DFT results

formula, case, functional, remark, Zn 2p core-level binding energy shift relative to the Zn average in the defect-free film [eV]
amorphous GaZnO_x (Ga/Zn = 1/5), "Zn atom (neighbours O at 1.97 and 2.02 Å; H at 1.67 Å; nearest metal Ga at 2.70 Å; 1.67 Å from the defect) at an O vacancy with one H 2.5 Å away (charge -1; as H on metal; the missing O was bonded to 1 Ga and 3 Zn; the metals nearest to the vacant site are Ga at 1.6 Å, Zn at 1.6 Å, Zn at 1.7 Å, Zn at 2.5 Å and Ga at 3.2 Å)", HSE06 ΔSCF on r²SCAN geometries, "not checked against measurements; a learned potential made the glass; metals trap two of the electrons, and in HSE06 such forms are almost never as stable as charge +1; without the cell's charged background, about 0.2 eV higher per unit of positive charge", 0.44
amorphous phase of In-Ga-Zn-O with 1:3:6 cation stoichiometry, "Zn atom (neighbours O at 1.98, 2.00 and 2.05 Å; H at 1.62 Å; nearest metal Zn at 3.00 Å; 1.62 Å from the defect) at an O vacancy with one H 2.9 Å away (charge -1; as H on metal; the missing O was bonded to 1 Ga and 2 Zn; the metals nearest to the vacant site are Ga at 1.5 Å, Zn at 1.7 Å, Zn at 1.8 Å, Zn at 2.7 Å and Ga at 3.3 Å)", LAK ΔSCF on r²SCAN geometries, "not checked against measurements; a learned potential made the glass; metals trap two of the electrons, and in HSE06 such forms are almost never as stable as charge +1; without the cell's charged background, about 0.2 eV higher per unit of positive charge", -0.09